* Mn2Ba2Sb2O [P6_3/mmc, No. 194], temperature: 300 K: r2SCAN+rVV10 κ_lat 4.3 W/m-K, lattice thermal conductivity κl in the absence of isotopic disorder 4.4 W/m-K, polycrystalline lattice thermal conductivity (100 nm grain size) 2.9 W/m-K, lattice thermal diffusivity αL 3.0 mm²/s, ρc_v 1.44 MJ/(m³ K), mode-heat-capacity-weighted average anharmonic linewidth as a percentage of frequency 0.97
* SnHgCu2Se4 [Pmn2_1, No. 31]: r2SCAN+rVV10 square root of the a-axis mean-square displacement of Cu at 298 K 0.143 Å, √⟨u_b²⟩ of Cu at 298 K 0.149 Å, rms vibrational amplitude of copper in the c direction at 298 K 0.140 Å, square root of the a-axis mean-square displacement of Hg at 298 K 0.168 Å, √⟨u_b²⟩ of Hg at 298 K 0.161 Å, rms vibrational amplitude of mercury in the c direction at 298 K 0.153 Å
* ZnCu2SiSe2S2 [Fmm2, No. 42], n-type carriers: r2SCAN + spin-orbit coupling maximum power factor divided by relaxation time at 300 K with a Seebeck coefficient magnitude of at least 100 μV/K 1.7 ×10¹⁰ W/(m K² s), maximum power factor divided by relaxation time at 600 K with a Seebeck coefficient magnitude of at least 100 μV/K 7.5 ×10¹⁰ W/(m K² s)
* Ag3NSeO3 [R3c, No. 161]: r2SCAN refractive index for light polarized perpendicular to the c axis 2.256, index of refraction for c-polarized light 2.280
* UBa2Li2S5 [C2/m, No. 12]: r2SCAN square root of the a-axis mean-square displacement of Li at 298 K 0.129 Å, √⟨u_b²⟩ of Li at 298 K 0.125 Å, rms vibrational amplitude of lithium in the c direction at 298 K 0.119 Å, square root of the a-axis mean-square displacement of Ba at 298 K 0.109 Å, √⟨u_b²⟩ of Ba at 298 K 0.092 Å, rms vibrational amplitude of barium in the c direction at 298 K 0.130 Å
* HgBi2 [P-3m1]: r2SCAN+rVV10 (remark: without LO-TO splitting) highest phonon wavenumber at q = 0 (without LO–TO splitting) 100 cm^-1
* SrSe3 [P-42_1m, No. 113]: r2SCAN+rVV10 and r2SCAN longitudinal piezoelectric e constant maximised over direction 0.25 C/m², piezoelectric coefficient d33 maximized over crystal orientation 4.6 pC/N, maximum shear piezoelectric charge constant 9.6 pC/N, abs(dh) 0.0 pC/N, effective g33 along the optimum direction 31.6 mV m/N, largest squared electromechanical coupling coefficient for thickness vibration 0.5 %
* CaBi2F8 [C2/m]: r2SCAN (remark: has imaginary modes; without LO-TO splitting) highest phonon wavenumber at q = 0 (without LO–TO splitting) 439 cm^-1